Mg3Pd (space group P63cm), r2SCAN lattice parameters and atomic positions / PBEsol + Boltzmann transport with a constant mean free path (remark: the same calculation in r2SCAN missed its lab check) / apparent carrier concentration from the magnitude of the mean Hall coefficient at 295 K: 23.5 ×10²² cm⁻³ / μ_Hall/ℓ (T = 295 K, MFP ℓ in nm): 0.218 cm²/(V s)
TiBr4(a) → TiBr3(a) + Br(a) on TiN(100)-N/Ti / harmonic transition-state theory on optB88-vdW//rev-vdW-DF2 (remark: the same calculation in rev-vdW-DF2 missed its lab check on barriers) / log10 k_fwd (s⁻¹) at 200 °C: 2.9 / log10 k_fwd (s⁻¹) at 300 °C: 4.7 / log10 k_fwd (s⁻¹) at 400 °C: 5.9 / lg(k_rev/s⁻¹) at 300 °C, site-normalised, unit coverages: 9.8 / log10 of the reactive sticking coefficient at 300 °C: 0.0
a-GaZnO (Ga:Zn = 1:2), Zn atom (neighbours O at 1.92, 1.92 and 2.05 Å; H at 1.63 Å; nearest metal Zn at 2.60 Å; 1.63 Å from the defect) at an O vacancy holding one H (charge -1; as H on metal; the missing O was bonded to 4 Zn; nearest metals Zn at 1.6 Å, Zn at 1.8 Å, Zn at 1.9 Å, Zn at 2.1 Å and Zn at 2.9 Å) / DFT (r2SCAN) (remark: not checked against measurements; a learned potential made the glass; it may ionize in a larger cell; metals trap two of the electrons, and in HSE06 such forms are almost never as stable as charge +1; without the cell's charged background, about 0.2 eV higher per unit of positive charge; with the core hole its sign may differ) / initial-state Zn 1s core-level binding energy shift relative to the Zn average in the defect-free film: 0.33 eV / initial-state chemical shift of the Zn 1s XPS binding energy from the same atom's defect-free value: 0.12 eV
bare Mo(110), MoOCl4 adsorbed on a full inhibitor layer of butanethiol (bound by BuSH → C4H9S* + ½ H2; 5.9 per nm²), 1.54 nm² cell / transition-state theory on r2SCAN+rVV10 (remark: not checked against measurements; each molecule is taken to wait as the bound ion; it binds more strongly between the inhibitors; the adsorbed precursor is ionized, so this holds only at about one per cell; with estimated vibrations) / Arrhenius activation energy Ea,des for desorption of the intact molecule, T = 400 °C: 1.94 eV / log10(ν_des / s⁻¹) for desorption of the intact molecule at 400 °C: 16.6 / log10 of the first-order rate constant for molecular desorption in s⁻¹ at 250 °C: -2.1 / log10 of the first-order rate constant for molecular desorption in s⁻¹ at 400 °C: 2.1 / log10 of the first-order rate constant for molecular desorption in s⁻¹ at 550 °C: 4.7
amorphous In-Ga-Zn oxide (In:Ga:Zn = 1:1:2), In atom (neighbours O at 2.10, 2.19, 2.21 and 2.24 Å; nearest metal Zn at 3.06 Å; 2.08 Å from the defect) with the most spin in its sphere at an O vacancy (charge +1; the missing O was bonded to 2 In and 1 Ga; nearest metals In at 2.1 Å, Ga at 2.5 Å, In at 2.6 Å, Zn at 3.1 Å and In at 4.0 Å) / LAK on r2SCAN geometries (remark: a learned potential made the glass; this form is never the stable one in HSE06) / integrated s spin density within the atom's PAW sphere: 0.163 electrons / p contribution to the atom's net spin in its projector augmented-wave (PAW) sphere: 0.084 electrons / spin-up minus spin-down d occupation in the atom's PAW sphere: -0.003 electrons
gas-phase dissociative ionization e⁻ + GaCl2(Me-amd) → GaCl(Me-amd) + Cl⁺ + 2 e⁻, Me-amd: N,N'-dimethylacetamidinato / r2SCAN-D4//ωB97X-D3(BJ) (remark: not checked against measurements) / thermochemical onset at 0 K: 17.47 eV
the reaction HCl* + O* → OH* + Cl* on Al-terminated Al3Ta(110) / harmonic transition-state theory on rev-vdW-DF2 (remark: this method missed its lab check on barriers; no saddle, as the path falls straight to the products) / log10 of the forward rate constant in site⁻¹ s⁻¹ at 200 °C and unit coverages: 13.0 / log10 of the forward rate constant in site⁻¹ s⁻¹ at 300 °C and unit coverages: 13.1 / log10 of the forward rate constant in site⁻¹ s⁻¹ at 400 °C and unit coverages: 12.8 / lg(k_rev/s⁻¹) at 300 °C, site-normalised, unit coverages: 4.1
clean Ru(0001), C atom (in C2H6Al; bonded to 3 H and Al, and to Ru of the surface) of the adsorbed product of the step AlMe3 → AlMe2* + Me*, surface coverage 0.99 nm⁻² / r2SCAN on r2SCAN+rVV10 geometries (remark: the product may have lower forms) / net Bader charge of the carbon atom in the ground state: -0.58 e / net Bader charge of the core-ionized carbon atom, core-hole charge included: -1.28 e / screening electrons gained by the adsorbate with the core hole (Bader count, which overstates charge transfer): 0.64
CH3CCHCCH2 on the Al/Sc-terminated (111) surface of Al3Sc / RPBE//rev-vdW-DF2 (remark: the same calculation in rev-vdW-DF2 missed its lab check) / formation energy referenced to gas-phase CH4 and H2: 6.49 eV
Y,Ti-codoped polar orthorhombic (Pca2_1) Hf0.5Zr0.5O2 with Y on 12.5% and Ti on 6.25% of the cation sites and compensating vacancies on 3.12% of the O sites, zero stress, one Hf13Zr13Y4Ti2O62 SQS supercell, coherent switching, oxygen moving across the cation planes, Pbcm pathway / r2SCAN+rVV10 (remark: not checked against measurements) / energy barrier for polarization reversal: 145.0 meV per formula unit / energy of the switched state relative to the initial state, with the dopant sites unchanged: 39.2 meV per formula unit / Ps along c (ΔP/2): 70.4 μC/cm²
H_O (one H on an O site) in amorphous In2O3 / HISS (remark: a learned potential made the glass; not checked against measurements; in r2SCAN it would probably ionise first at most sites) / σ(Ea,min) over sites for a single metal-to-metal H hop, q = +1: 0.64 eV
clean W(110), reaction HfCp(NMe2)3 → C11H22HfN3* + H* (by C-H scission; HfCp(NMe2)3 = (cyclopentadienyl)tris(dimethylamido)hafnium) at a full inhibitor layer of thiophene (bound by thiophene → C4H4S*; 2.7 per nm²), at a gas pressure of 10 Pa, in a 1.48 nm² simulation cell / transition-state theory on optB88-vdW//r2SCAN+rVV10 (remark: not checked against measurements; a product has no bond to the surface, and might desorb; with estimated vibrations) / log10(k_rev/s⁻¹) at 250 °C: 10.2
iridium (space group Fm-3m), ledge along [010] on the (100)-oriented surface, vicinal (501), 9.6 Å terraces, step height 1 ML, no reconstruction, Ir site with CN = 11 for r_cut = 3.25 Å / DFT-PBEsol / outward relaxation perpendicular to the vicinal surface relative to the bulk-terminated position: 0.04 Å / mean signed deviation of bond lengths from their bulk values: -0.8 % / centre of gravity of the occupied d states referenced to the Fermi energy: -3.72 eV
one Y atom on free-standing monolayer 1H-MoS2 with a vacancy of one Mo and all its six S neighbours / HSE06+rVV10 on r2SCAN+rVV10 geometries (remark: not checked against measurements; the empty opening is metastable; leaving the opening costs more) / permeation barrier across the sheet, referenced to the landing site: 0.90 eV
reaction Si2H6* → 2 SiH3* on Si-terminated tetragonal MoSi2(112) precovered with 7.3 O per nm², A = 1.24 nm² / harmonic transition-state theory on r2SCAN+rVV10//rev-vdW-DF2 (remark: the same calculation in rev-vdW-DF2 missed its lab check on clean surfaces' barriers; the layer has a lower arrangement that the search missed; the surface itself rearranges; counts from the reactant's rearranged layer; may include a further rebuilding of the surface; any barrier to entering the layer is left out; DFT didn't follow the whole path) / log10 of the reactive sticking coefficient at 300 °C, neglecting site blocking by the layer: -3.7
(111)-oriented SrTiO3/SrZrO3 perovskite superlattice, 2 and 2 cation planes in turn, stress-free, space group Pc, pseudocubic axes a ≤ b ≤ c / DFT (LDA) (remark: the same calculation in PBEsol on the r2SCAN+rVV10 structure missed its lab check) / optical dielectric constant ε_opt (E ∥ a): 5.38 / high-frequency relative permittivity ε∞ in the b direction: 5.40 / ε∞ (E ∥ c): 5.40